First-principles data

1. KCo2MnCl8 in R-3: r2SCAN+U+rVV10 m(Co) 2.61 Bohr magnetons, m(Mn) -4.18 Bohr magnetons
2. Ba2CaAg3Sb4 in P-4m2: r2SCAN+rVV10 nearest-neighbour bond length d(Ag–Sb) 2.75 Å, nearest-neighbour bond length d(Ca–Sb) 3.02 Å, nearest-neighbour bond length d(Ba–Ag) 3.69 Å
3. Sc2MgIn in Pmmm: r2SCAN V/N 22.7 Å³/atom
4. ScPd6Ag in P4/mmm: r2SCAN B0 158 GPa
5. Sr2InSbSe5 in Cmc21: r2SCAN+rVV10 Bader partial charge averaged over Sr sites 1.53 e, Bader partial charge averaged over In sites 1.09 e, Bader partial charge averaged over Sb sites 1.02 e, Bader partial charge averaged over Se sites -1.04 e
6. Ca4HfN4 in P-1: r2SCAN E_coh (SOC) 5.08 eV per atom
7. ScNb2Ga2 in P4/mbm: r2SCAN NN Ga–Ga separation 2.52 Å, nearest-neighbour bond length d(Nb–Ga) 2.68 Å, nearest-neighbour bond length d(Sc–Ga) 2.80 Å
8. C13H10CrO5 in P-1: r2SCAN+rVV10 occupation n_3d per Cr atom 5.2, VBM-referenced center of mass of the occupied Cr 3d partial DOS -1.38 eV, occupation n_1s per H atom 0.6, VBM-referenced center of mass of the occupied H 1s partial DOS -6.13 eV, occupation n_2p per C atom 2.6, VBM-referenced center of mass of the occupied C 2p partial DOS -5.50 eV
9. MgNi4Zn3 in P4/mmm: r2SCAN interband contribution to ε2 at 0.5 eV 47, interband contribution to ε2 at 0.75 eV 29, interband contribution to ε2 at 1 eV 26, interband contribution to ε2 at 1.25 eV 24, interband contribution to ε2 at 1.5 eV 21, interband contribution to ε2 at 2 eV 13
10. Rb2MgGaSb2 in Ibam: r2SCAN+rVV10 nearest-neighbour bond length d(Ga–Sb) 2.89 Å, nearest-neighbour bond length d(Mg–Sb) 2.91 Å, nearest-neighbour bond length d(Rb–Sb) 3.65 Å
11. Ni3PtO6 in R3: r2SCAN+U saturation magnetization 0.47 T, spin polarisation P(EF) 100 %
12. Y3Ni7Ge4 in C2/m: r2SCAN Bader partial charge averaged over Y sites 1.69 e, Bader partial charge averaged over Ni sites -0.42 e, Bader partial charge averaged over Ge sites -0.53 e
13. Y2MgPtO6 in P21/c: r2SCAN second-order elastic constant C46 -4.2 GPa
14. LiHfCoSn in F-43m: r2SCAN energy above the hull (EAH) 16 meV per atom, cohesive energy per atom 4.38 eV per atom, mass density 10 g/cm3, ΔEf with SOC -0.402 eV per atom
15. FeNi in C2/m: r2SCAN interband contribution to ε2 at 0.5 eV 35, interband contribution to ε2 at 0.75 eV 29, interband contribution to ε2 at 1 eV 23, interband contribution to ε2 at 1.25 eV 21, interband contribution to ε2 at 1.5 eV 26, interband contribution to ε2 at 2 eV 24
16. CaMg2Cu3 in P63/mmc: r2SCAN 3d-projected local density of states at the Fermi level per eV per calcium atom 0.53, 3d-projected local density of states at the Fermi level per eV per copper atom 0.058